According to HSE06 on r2SCAN geometries, an O atom (bonded to 2 In and 2 Ga; to 2 In and 1 Ga without the defect; 2.69 Å from the defect) at an O vacancy with two H 2.1 and 4.1 Å away (charge +2; as one H on metal and a hydroxyl; the missing O was bonded to 1 In and 2 Ga; the metals nearest to the vacant site are Ga at 2.4 Å, In at 2.5 Å, Ga at 2.6 Å, In at 3.2 Å and In at 3.3 Å) in amorphous mixed oxide of indium, gallium and zinc in the atomic proportions 3:2:1 (remark: such values missed their lab check; a learned potential made the glass) has a C_Q (e²qQ/h) of ¹⁷O of 2.45 MHz.
At the DD-r2SCAN + one-dimensional multiphonon theory with HSE06 coupling level, Mg_Si–Si_N in β-Si₃N₄ (P6₃/m, hexagonal) (3-coordinate N site, mean N–Si bond length 1.73 Å, spin-only moments 1 μB (charge 0) and 0 μB (charge -1), charge 0 in a higher-lying local minimum) (remark: it has rearranged away from the named sites; such values missed their lab check badly, and real capture can be far faster) shows a direct multiphonon-emission cross section for conduction-band electron capture at 300 K, q = 0 of 6.6e-24 cm².
At the DFT-r2SCAN level, O on Se's site next to Ta on W's site in 2H-WSe2 (P63/mmc) (2H polytype, at the measured lattice, charge -1, Cs symmetry, local vibrational mode: the 4th highest of 4, mostly of atoms other than the defect's O, in a phonon gap) shows a kinetic energy fraction of the mode localized on a Ta neighbor at 2.08 Å from the defect O of 0.22, a squared amplitude of the normalised mass-weighted eigenvector on a W atom 2.07 Å from the defect O, larger of 2 such values of 0.20, a fraction of the mode's kinetic energy on a W atom 2.07 Å from the defect's O atom (smaller fraction of 2 such atoms) of 0.20 and a mode KE fraction on one nearby Se of 0.06.
At the r2SCAN+rVV10 level, a single Co adatom on Pt-substituted Ta(110) (Pt in 1/4 of the top layer) (remark: this method missed its lab check on metal adatoms; the added element's arrangement is assumed) shows an Eb of the adatom relative to the free atom (negative = bound) of -4.468 eV.
At the PBEsol on r2SCAN+rVV10 geometries level, a free-standing (111) film of 6 cation layers cut from polar orthorhombic (Pca21) ZrO2 (polar axis c, 1×2 cell, with 2 × (OH⁻ added on the positive face and H⁺ added on the negative face), doped with 1 Si for Zr per 92 Å² cell, dopants in the outermost cation layer at the polarization's positive face) (remark: the same calculation in r2SCAN+rVV10 missed its lab check; includes a lasting rearrangement of the host) shows a segregation energy relative to the film center (negative = favorable) of -1.649 eV per Si.
According to ωB97M-V//r2SCAN+rVV10, the reaction GaCl3(g) → GaCl2* + Cl* (dissociative adsorption; GaCl2 goes to the Sb atom and Cl to the Al atom) at two bonded surface atoms (bare Al and bare Sb) on adsorbate-free AlSb(110) (cell cross-section 1.61 nm² parallel to the surface) (remark: r2SCAN+rVV10 missed its lab check on barriers; other bonds change too; the saddle may be that of another motion) has a reverse barrier of 0.13 eV.
At the r2SCAN with HSE06 band edges level, Coᵢ in Zn₄SeS₃ (P4̄3m, cubic) (chemically ordered alloy) (remark: a lower state may be missing) shows a zero-phonon line (ZPL) for electron capture at q = +2 of 2.41 eV, a lattice relaxation energy for electron capture by the +2 charge state of 0.63 eV and a 300 K emission peak width (FWHM) for capture of a CBM electron by the +2 charge state of 0.44 eV.
At the LC-ωPBE-D3(BJ)/SMD//B3LYP-D4 level, the aqueous cleavage of the Ge-O bond of GeH(SiH3)2-OH (a cluster model of SiGe) by acid hydrolysis with H3O⁺ (3 further explicit waters, etchant at 1 mol/L, associative path) (remark: this method missed its lab check; the change with temperature is unreliable) shows a base-10 logarithm of the per-bond Eyring rate in s⁻¹ at 80 °C and an etchant concentration of 1 mol L⁻¹ of 7.5 and a base-10 logarithm of the per-bond Eyring rate in s⁻¹ at 160 °C and an etchant concentration of 1 mol L⁻¹ of 7.0.
According to DFT-r2SCAN, a vacant arsenic site near the boundary between the HfO₂ overlayer and gallium-terminated GaAs(001) (1.8 Å into the GaAs from interface 1, the upper cation-terminated (001) face of GaAs against HfO₂, site bonded to 4 Ga) (remark: one site in one model; the same calculation in HSE06 missed its lab check) has a defect effective U parameter centered on charge state +2 of -0.54 eV, a defect effective U parameter centered on charge state +1 of 1.03 eV and a defect effective U parameter centered on charge state 0 of 0.07 eV.
According to CCSD(T)//ωB97X-D3(BJ), the gas-phase dissociative ionization e⁻ + SiPhF3 → SiPhF2 + F⁺ + 2 e⁻ (remark: not checked against measurements) has a reaction threshold energy from thermochemistry at 0 K of 24.39 eV.
At the DFT-r2SCAN level, an O atom (bonded to 4 In; to 3 In without the defect; 3.73 Å from the defect) at an O vacancy (charge +2; the missing O was bonded to 3 In; nearest metals In at 2.1 Å, In at 2.1 Å, In at 2.7 Å, Zn at 3.0 Å and In at 3.8 Å) in amorphous InZnO_x (In/Zn = 5/1) (remark: such values missed their lab check; a learned potential made the glass) shows a C_Q (e²qQ/h) of ¹⁷O of -1.82 MHz and a quadrupolar asymmetry of 0.50.
According to r2SCAN+rVV10 with HSE06 band edges, Ge on S's site in galena (PbS) (Fm-3m) (remark: spin-orbit coupling matters here, and is left out; a lower state may be missing; this method missed its lab check) has a (-/2-) CTL above the VBM of 0.20 eV and a (-/2-) CTL below the CBM of 0.60 eV.
At the ωB97M(2) with measured sublimation enthalpies level, the reaction Pt(CH3)3Cp(g) + 73/8 O2(g) → Pt(s) + 8 CO2(g) + 19/4 H2(g) + 9/4 H2O(g) (remark: the same calculation in ωB97M-V missed its lab check) shows a 298 K reaction enthalpy of -39.74 eV.
According to r2SCAN-D4/SMD//B3LYP-D4, the aqueous cleavage of the Si-N bond of Si(OSi(OH)3)(OH)2-NHSiH3 (a cluster model of nitride with silica on it) by H2PO4⁻ (with 3 extra explicit water molecules and 1 M etchant, via an associative route) (remark: this method missed its lab check) has a ΔG(separated reactants → reactant complex) at 25 °C of -20.3 kJ/mol, a ΔG_TS1 relative to the sum of the isolated reactants (Si–O bond making, T = 25 °C) of 23.1 kJ/mol, a Gibbs energy of the addition intermediate at 25 °C measured from the isolated reactants of -18.0 kJ/mol, a ΔG_TS2 relative to the free reactants (Si-N breaking, T = 25 °C) of -8.6 kJ/mol and a ΔG of the product complex vs. separated reactants (25 °C) of -56.2 kJ/mol.
At the DFT-r2SCAN level, an O atom (bonded to 2 In and 1 Zn at 1.94 to 2.23 Å) in amorphous In-Zn oxide (In:Zn = 1:1) (defect-free, quenched sample 7) (remark: such values missed their lab check; a learned potential made the glass) shows a C_Q (e²qQ/h) of ¹⁷O of -5.16 MHz and a quadrupolar asymmetry of 0.63.
At the rev-vdW-DF2 level, the reaction RhO(Cp)* → RhO* + (Cp)* on Rh(100) shows a transition-state Rh–C bond length for the bond being broken of 2.86 Å, a ν_imag of the transition state (magnitude, slab frozen) of 87 1/cm, a net Bader charge of the adsorbate at the transition state of -0.75 e and a ΔE_ZPE‡ for the forward reaction of -0.01 eV.